Simulation summary

Calculations on Ba₃Sn₈Bi (P3m1) with r2SCAN yield a unscreened plasma energy of free electrons of 2.04 eV, a least unscreened plasma energy over polarisations of 1.87 eV, a lowest plasmon of 11.42 eV, a plasmonic quality −ε1/ε2 at 633 nm of 0.37, a sunlight absorbed by an opaque piece of 33 % and a daylight through a 10 nm film of 19 %.
Calculations on SrAu8Zn4 (I4/mmm) with r2SCAN yield a unscreened plasma energy of free electrons of 5.97 eV, a least unscreened plasma energy over polarisations of 5.83 eV, a plasmonic quality −ε1/ε2 at 633 nm of 1.4, a sunlight absorbed by an opaque piece of 22 %, a daylight through a 10 nm film of 28 % and a width of hyperbolic range of 0.00 eV.
With r2SCAN, we obtain for ZrAuB (Cmcm) a unscreened plasma energy of free electrons of 4.17 eV, a least unscreened plasma energy over polarisations of 2.37 eV, a lowest plasmon of 15.70 eV, a sunlight absorbed by an opaque piece of 48 %, a daylight through a 10 nm film of 28 % and a width of hyperbolic range of 0.01 eV.
Calculations on YMg2CuAu4 (R-3m) with r2SCAN yield a unscreened plasma energy of free electrons of 5.53 eV, a least unscreened plasma energy over polarisations of 4.60 eV, a lowest plasmon of 10.13 eV, a plasmonic quality −ε1/ε2 at 633 nm of 1.2, a sunlight absorbed by an opaque piece of 30 % and a daylight through a 10 nm film of 33 %.
With r2SCAN, we obtain for Ca₃PtSi₃ (C2/m) a unscreened plasma energy of free electrons of 2.96 eV, a least unscreened plasma energy over polarisations of 2.00 eV, a lowest plasmon of 14.21 eV, a sunlight absorbed by an opaque piece of 56 %, a daylight through a 10 nm film of 33 % and a width of hyperbolic range of 0.00 eV.
With r2SCAN, we obtain for PdAu2 (C2/m) a unscreened plasma energy of free electrons of 6.47 eV, a least unscreened plasma energy over polarisations of 6.28 eV, a plasmonic quality −ε1/ε2 at 633 nm of 0.41, a sunlight absorbed by an opaque piece of 35 %, a daylight through a 10 nm film of 29 % and a mean interband ε2 from 800 to 2500 nm of 19.
Calculations on Mn₂CoSi (Pmmm) with r2SCAN yield a unscreened plasma energy of free electrons of 3.61 eV, a least unscreened plasma energy over polarisations of 2.84 eV, a lowest plasmon of 19.08 eV, a sunlight absorbed by an opaque piece of 50 %, a daylight through a 10 nm film of 23 % and a width of hyperbolic range of 0.00 eV.
Calculations on MnFeCoSi (F-43m) with r2SCAN yield a unscreened plasma energy of free electrons of 5.70 eV, a lowest plasmon of 19.77 eV, a sunlight absorbed by an opaque piece of 41 %, a daylight through a 10 nm film of 20 % and a mean interband ε2 from 800 to 2500 nm of 18.
Calculations on Y₃Cu₆Sn₅ (Immm) with r2SCAN yield a unscreened plasma energy of free electrons of 3.31 eV, a least unscreened plasma energy over polarisations of 2.56 eV, a lowest plasmon of 13.96 eV, a sunlight absorbed by an opaque piece of 44 %, a daylight through a 10 nm film of 24 % and a width of hyperbolic range of 0.00 eV.
With r2SCAN+rVV10, we obtain for PtBi₂Se (R-3m) a unscreened plasma energy of free electrons of 7.29 eV, a least unscreened plasma energy over polarisations of 7.23 eV, a lowest plasmon of 9.01 eV, a plasmonic quality −ε1/ε2 at 633 nm of 0.37, a sunlight absorbed by an opaque piece of 26 % and a daylight through a 10 nm film of 15 %.
With r2SCAN, we obtain for SrRhGeN (P4/nmm) a unscreened plasma energy of free electrons of 1.97 eV, a least unscreened plasma energy over polarisations of 1.19 eV, a lowest plasmon of 12.74 eV, an interband onset of 0.31 eV, a sunlight absorbed by an opaque piece of 58 % and a daylight through a 10 nm film of 40 %.
With r2SCAN, we obtain for IrCuGe4 (I4/mcm) a unscreened plasma energy of free electrons of 2.76 eV, a least unscreened plasma energy over polarisations of 1.85 eV, a lowest plasmon of 17.96 eV, a sunlight absorbed by an opaque piece of 43 %, a daylight through a 10 nm film of 15 % and a width of hyperbolic range of 0.00 eV.
With r2SCAN, we obtain for Ca₃Zn₄Si₄ (Immm) a unscreened plasma energy of free electrons of 3.52 eV, a least unscreened plasma energy over polarisations of 1.54 eV, a lowest plasmon of 13.98 eV, a sunlight absorbed by an opaque piece of 54 %, a daylight through a 10 nm film of 28 % and a width of hyperbolic range of 0.33 eV.
With r2SCAN, we obtain for ZrTaIr₂ (Pmma) a unscreened plasma energy of free electrons of 4.48 eV, a least unscreened plasma energy over polarisations of 3.78 eV, a lowest plasmon of 14.10 eV, a sunlight absorbed by an opaque piece of 43 %, a daylight through a 10 nm film of 19 % and a width of hyperbolic range of 0.00 eV.
With r2SCAN, we obtain for Ca₃RhIn (Fmmm) a unscreened plasma energy of free electrons of 3.82 eV, a least unscreened plasma energy over polarisations of 2.86 eV, a lowest plasmon of 10.07 eV, a plasmonic quality −ε1/ε2 at 633 nm of 0.59, a sunlight absorbed by an opaque piece of 39 % and a daylight through a 10 nm film of 39 %.
With r2SCAN, we obtain for La₂Au₃In (Fmmm) a unscreened plasma energy of free electrons of 3.82 eV, a least unscreened plasma energy over polarisations of 3.73 eV, a lowest plasmon of 11.58 eV, a plasmonic quality −ε1/ε2 at 633 nm of 0.45, a sunlight absorbed by an opaque piece of 39 % and a daylight through a 10 nm film of 37 %.
Calculations on La₅MgGa₄ (P4/mmm) with r2SCAN yield a unscreened plasma energy of free electrons of 2.74 eV, a least unscreened plasma energy over polarisations of 2.12 eV, a lowest plasmon of 12.24 eV, a plasmonic quality −ε1/ε2 at 633 nm of 0.17, a sunlight absorbed by an opaque piece of 37 % and a daylight through a 10 nm film of 19 %.
With r2SCAN, we obtain for Sc₃Ni₇Al₂ (R-3m) a unscreened plasma energy of free electrons of 3.57 eV, a least unscreened plasma energy over polarisations of 2.70 eV, a lowest plasmon of 12.75 eV, a plasmonic quality −ε1/ε2 at 633 nm of 0.51, a sunlight absorbed by an opaque piece of 37 % and a daylight through a 10 nm film of 28 %.
With r2SCAN, we obtain for Fe₄Zn₅ (I4/mmm) a unscreened plasma energy of free electrons of 6.54 eV, a least unscreened plasma energy over polarisations of 6.32 eV, a lowest plasmon of 14.29 eV, a plasmonic quality −ε1/ε2 at 633 nm of 0.30, a sunlight absorbed by an opaque piece of 35 % and a daylight through a 10 nm film of 28 %.
With r2SCAN+rVV10, we obtain for LaBi₂Sb₂ (Cmcm) a unscreened plasma energy of free electrons of 3.72 eV, a least unscreened plasma energy over polarisations of 1.42 eV, a lowest plasmon of 14.44 eV, a plasmonic quality −ε1/ε2 at 633 nm of 0.17, a sunlight absorbed by an opaque piece of 37 % and a daylight through a 10 nm film of 19 %.
With r2SCAN, we obtain for Sr₂MgPd₂Al (Ibam) a unscreened plasma energy of free electrons of 4.08 eV, a least unscreened plasma energy over polarisations of 2.44 eV, a lowest plasmon of 7.33 eV, a plasmonic quality −ε1/ε2 at 633 nm of 1.0, a sunlight absorbed by an opaque piece of 31 % and a daylight through a 10 nm film of 42 %.
Calculations on Rh₂NbIn (P4/mmm) with r2SCAN yield a unscreened plasma energy of free electrons of 5.59 eV, a least unscreened plasma energy over polarisations of 5.29 eV, a lowest plasmon of 12.14 eV, a plasmonic quality −ε1/ε2 at 633 nm of 0.01, a sunlight absorbed by an opaque piece of 40 % and a daylight through a 10 nm film of 20 %.
With r2SCAN, we obtain for CaYPdAu (F-43m) a unscreened plasma energy of free electrons of 6.11 eV, a lowest plasmon of 7.31 eV, a plasmonic quality −ε1/ε2 at 633 nm of 0.70, a sunlight absorbed by an opaque piece of 36 %, a daylight through a 10 nm film of 50 % and a mean interband ε2 from 800 to 2500 nm of 7.2.
Calculations on YMg4Cu2 (P42/mnm) with r2SCAN yield a unscreened plasma energy of free electrons of 5.00 eV, a least unscreened plasma energy over polarisations of 4.82 eV, a lowest plasmon of 11.42 eV, a plasmonic quality −ε1/ε2 at 633 nm of 1.2, a sunlight absorbed by an opaque piece of 27 % and a daylight through a 10 nm film of 32 %.
With r2SCAN, we obtain for Cu3Au-type HfRh₃ a unscreened plasma energy of free electrons of 6.14 eV, a lowest plasmon of 10.38 eV, a plasmonic quality −ε1/ε2 at 633 nm of 0.70, a sunlight absorbed by an opaque piece of 37 %, a daylight through a 10 nm film of 34 % and a mean interband ε2 from 800 to 2500 nm of 42.
With r2SCAN, we obtain for Pd₃Bi₂As (Cmc2₁) a unscreened plasma energy of free electrons of 3.60 eV, a least unscreened plasma energy over polarisations of 2.90 eV, a lowest plasmon of 16.65 eV, a plasmonic quality −ε1/ε2 at 633 nm of 0.34, a sunlight absorbed by an opaque piece of 34 % and a daylight through a 10 nm film of 19 %.
Calculations on SrAgGaSn₂ (I-4m2) with r2SCAN yield a unscreened plasma energy of free electrons of 3.39 eV, a least unscreened plasma energy over polarisations of 2.95 eV, a lowest plasmon of 11.85 eV, a sunlight absorbed by an opaque piece of 42 %, a daylight through a 10 nm film of 18 % and a width of hyperbolic range of 0.00 eV.
With r2SCAN, we obtain for Cu₄Au₄Ge (I4/mmm) a unscreened plasma energy of free electrons of 6.77 eV, a least unscreened plasma energy over polarisations of 6.18 eV, a plasmonic quality −ε1/ε2 at 633 nm of 1.3, a sunlight absorbed by an opaque piece of 23 %, a daylight through a 10 nm film of 32 % and a width of hyperbolic range of 0.00 eV.
Calculations on FeNi₂Rh (I4/mmm) with r2SCAN yield a unscreened plasma energy of free electrons of 5.61 eV, a least unscreened plasma energy over polarisations of 5.56 eV, a plasmonic quality −ε1/ε2 at 633 nm of 0.20, a sunlight absorbed by an opaque piece of 33 %, a daylight through a 10 nm film of 13 % and a width of hyperbolic range of 0.00 eV.
Calculations on BaPdZn2 (Cmcm) with r2SCAN yield a unscreened plasma energy of free electrons of 4.23 eV, a least unscreened plasma energy over polarisations of 2.89 eV, a lowest plasmon of 6.64 eV, a plasmonic quality −ε1/ε2 at 633 nm of 0.67, a sunlight absorbed by an opaque piece of 38 % and a daylight through a 10 nm film of 39 %.
With r2SCAN, we obtain for Zr₅In₃ (Cmmm) a unscreened plasma energy of free electrons of 2.82 eV, a lowest plasmon of 14.55 eV, a sunlight absorbed by an opaque piece of 41 %, a daylight through a 10 nm film of 23 %, a width of hyperbolic range of 0.00 eV and a mean interband ε2 from 800 to 2500 nm of 45.
With r2SCAN, we obtain for CeGa₂Al₂ (I4/mmm) a unscreened plasma energy of free electrons of 4.58 eV, a least unscreened plasma energy over polarisations of 4.10 eV, a lowest plasmon of 13.89 eV, a sunlight absorbed by an opaque piece of 39 %, a daylight through a 10 nm film of 18 % and a width of hyperbolic range of 0.00 eV.